crystal & symmetry & theory & result \\
\hline
epsilon1-Cu3Ge & Pmmn, orthorhombic & r²SCAN & elastic constant (C11) 228 GPa; elastic constant (C12) 109 GPa; elastic constant (C13) 113 GPa; elastic constant (C22) 202 GPa; elastic constant (C23) 112 GPa; elastic constant (C33) 204 GPa \\
monoclinic AgGaGe2O6 & C2/c, monoclinic & r²SCAN & elastic constant (C46) 5.6 GPa \\